First-principles data

PBE predicts that BaSrZr2O6 [R3m] (remark: doubtful) has a hole effective mass mh* harmonically averaged over directions of 1.303 mₑ.